Computed values

1. MnSrPF [No. 129], double counting: following, kelvin: 600: PBEsol+DMFT at 600 K, paramagnetic paramagnetic DMFT band gap 0.9 eV, largest long-time local moment (z component, paramagnetic DMFT) 4.4 μ_B, largest DMFT instantaneous on-site magnetic moment (z component) 4.47 μ_B